DFT results

Task: estimate the DFT (r2SCAN) result for MgCdTe2 [R3m].
Answer: density 4.714 g/cc, average nearest-neighbour interatomic distance 2.809 angstrom, lattice parameter along the a axis 4.609 angstrom, unit-cell parameter c 22.51 angstrom and mean bond length between the Te site and its 4 nearest neighbours 2.820 angstrom

Q: What does DFT (r2SCAN) give for Sn5S2Se2Te [R3m]?
A: The density is 5.656 g/cc, the average nearest-neighbour interatomic distance is 2.870 angstrom, the lattice parameter along the a axis is 4.231 angstrom, the unit-cell parameter c is 53.59 angstrom and the mean bond length between the Sn site and its 6 nearest neighbours is 3.037 angstrom.

Q: What does DFT (r2SCAN) give for Rh2CuAl [P4mm]?
A: The density is 9.407 g/cc, the average nearest-neighbour interatomic distance is 2.512 angstrom, the lattice parameter along the a axis is 2.920 angstrom, the unit-cell parameter c is 6.134 angstrom and the mean bond length between the Rh site and its 13 nearest neighbours is 2.742 angstrom.

Q: What does DFT-PBEsol give for Cs2NaLiS2 [P-4m2]?
A: The density is 3.628 g/cc, the average nearest-neighbour interatomic distance is 2.972 angstrom, the lattice parameter along the a axis is 4.623 angstrom, the unit-cell parameter c is 7.709 angstrom and the mean bond length between the Cs site and its 9 nearest neighbours is 3.530 angstrom.